Task: estimate the DFT (r2SCAN) result for Sc₂RhSb (space group Cmcm).
Answer: formation enthalpy -0.84 eV atom⁻¹

Task: estimate the DFT (r2SCAN) result for Mn2Ir (space group P-1).
Answer: cell volume per atom 13.9 Å³ per atom

Task: estimate the r2SCAN+rVV10 result for Ag2Ta2Se5 (space group P21/m).
Answer: D_calc 8.11 g cm⁻³, energy above the lowest-energy combination of other phases 91 meV atom⁻¹, cohesive energy per atom 4.63 eV atom⁻¹ and electronic DOS g(E_F) 0.32 per eV per atom

Q: What does DFT (r2SCAN) give for Nb₅CuB₃ (space group C2/m)?
A: The cell volume per atom is 13.0 Å³ per atom.

Q: What does r2SCAN+U give for WO₂ (space group P4₂/mnm)?
A: The magnetic moment per atom is 0.67 μ_B/atom.

Q: What does DFT (r2SCAN) give for Gd2NbO5 (space group P2/c)?
A: The highest magnetic moment on any atom is 6.89 Bohr magnetons, the saturation magnetization is 0.00 T and the energy of the lowest non-ferromagnetic order relative to the ferromagnetic state is -26 meV per magnetic atom.

Q: What does DFT (r2SCAN) give for PtAl₄Ge₅ (space group P1̄)?
A: The D_calc is 5.43 g cm⁻³, the energy above the lowest-energy combination of other phases is 0 meV atom⁻¹, the cohesive energy per atom is 4.25 eV atom⁻¹ and the electronic DOS g(E_F) is 0.17 per eV per atom.

Q: What does DFT (r2SCAN) give for Ba2Al2Te5 (space group Aea2)?
A: The magnetic moment per atom is 0.00 μ_B/atom.

Task: estimate the hybrid DFT (HSE06) result for AlTaO₄ (space group I4₁/a).
Answer: calculated direct gap E_g^dir 5.33 eV

Q: What does DFT (r2SCAN) give for V₂AgAl (space group P4/nmm)?
A: The magnetic moment per atom is 0.06 μ_B/atom.

Q: What does DFT (r2SCAN) give for CuAs₂ (space group P2₁/c) (gap: HSE06, wavelength: 589, thickness: 500)?
A: The calculated Kane parameter E_p for the transition across the lowest direct bandgap is 0.79 eV.

Task: estimate the DFT (r2SCAN) result for Cu2Ga2O5 (space group Pna21).
Answer: cell volume per atom 10.0 Å³ per atom

Task: estimate the DFT (r2SCAN) result for La₄Tc₃O₁₂ (0001) (space group R3̄).
Answer: surface formation energy 0.93 J m⁻²

Task: estimate the r2SCAN linear response, Monte Carlo result for BiOsO₄ (space group Pnna).
Answer: AFM transition temperature T_N from linear-response J_ij 404 K

Q: What does r2SCAN+rVV10 give for Nb3MnP4 (space group Pnnm)?
A: The highest magnetic moment on any atom is 3.54 Bohr magnetons, the saturation magnetization is 0.00 T, the absolute DOS spin polarization at E_F is 0.00 % and the energy of the lowest non-ferromagnetic order relative to the ferromagnetic state is -16 meV per magnetic atom.

Task: estimate the DFT (r2SCAN) result for ReN₂ (space group P4/mbm).
Answer: formation enthalpy 0.56 eV atom⁻¹

Task: estimate the r2SCAN+U result for Cu₂Ni₂O₅ (space group C2/m).
Answer: formation enthalpy -0.90 eV atom⁻¹

Q: What does DFT (r2SCAN) give for SrSc2TiS6 (space group Pnma)?
A: The D_calc is 3.21 g cm⁻³, the energy above the lowest-energy combination of other phases is 33 meV atom⁻¹ and the cohesive energy per atom is 5.26 eV atom⁻¹.

Q: What does DFT (r2SCAN) give for K₄CdSbP (space group R3m)?
A: The D_calc is 2.47 g cm⁻³, the energy above the lowest-energy combination of other phases is 21 meV atom⁻¹ and the cohesive energy per atom is 2.00 eV atom⁻¹.

Q: What does DFT (r2SCAN) give for Mg2Sc2Ti5V6N15 (space group C2/m)?
A: The highest magnetic moment on any atom is 1.37 Bohr magnetons, the saturation magnetization is 0.00 T, the absolute DOS spin polarization at E_F is 0.00 % and the energy of the lowest non-ferromagnetic order relative to the ferromagnetic state is -179 meV per magnetic atom.

Task: estimate the DFT (r2SCAN) result for Y2Th2Cr8Al5GeC6 (space group Amm2).
Answer: formation enthalpy -0.32 eV atom⁻¹

Task: estimate the r2SCAN+rVV10 result for PtMoS4 (space group P63/mmc).
Answer: formation enthalpy -0.63 eV atom⁻¹

Q: What does r2SCAN+U give for SrMnWO6 (space group F-43m)?
A: The saturation magnetization is 0.00 T.

Q: What does r2SCAN+U+rVV10 give for Co₂B₆O₉ClF₂(NO₃) (space group P3)?
A: The cell volume per atom is 10.6 Å³ per atom.

Q: What does DFT (r2SCAN) give for RbKAgO(NO₃) (space group P1̄)?
A: The magnetic moment per atom is 0.00 μ_B/atom.

Task: estimate the DFT (r2SCAN) result for HfMnZn₂ (space group P3m1).
Answer: formation enthalpy -0.23 eV atom⁻¹

Task: estimate the r2SCANh result for MgAl2S4 (space group R-3m).
Answer: formation enthalpy -1.40 eV atom⁻¹

Q: What does hybrid DFT (HSE06) give for Fe2GeO5 (space group I41/amd)?
A: The HSE06 mean altermagnetic band splitting is 0.107 eV.

Q: What does DFT (r2SCAN) give for BaSn2O5 (space group C2/c)?
A: The D_calc is 6.05 g cm⁻³, the energy above the lowest-energy combination of other phases is 116 meV atom⁻¹ and the cohesive energy per atom is 4.97 eV atom⁻¹.

Q: What does DFT (r2SCAN) give for Be4NiO5 (space group R3m)?
A: The calculated E_gap is 1.82 eV.

Task: estimate the DFT (r2SCAN) result for MnZnGe (space group P4/nmm).
Answer: D_calc 6.87 g cm⁻³, cohesive energy per atom 2.93 eV atom⁻¹ and electronic DOS g(E_F) 0.481 per eV per atom

Q: What does DFT (r2SCAN) give for TcNi2B2 (space group Pmmn)?
A: The magnetic moment per atom is 0.00 μ_B/atom.